Crystal, Space group, Functional, Shear modulus G [GPa], Modulus of elasticity [GPa]
HgMgGe2P4, I-4, r2SCAN+rVV10, 37, 96
Sr2PBr, R-3m, r2SCAN+rVV10, 22, 55
SnO, Pmn21, r2SCAN+rVV10, 15, 37
Sn4Ga2Mn6Tm, P6/mmm, r2SCAN meta-GGA, 55, 130
AlIn4Ti5, P4/mmm, r2SCAN meta-GGA, 61, 153
Zn6VO16P3, P1, r2SCAN meta-GGA, 28, 76
Mg4ZnSe5, R3m, r2SCAN+rVV10, 19, 50
Sc4ZnAl3, R-3m, r2SCAN meta-GGA, 48, 121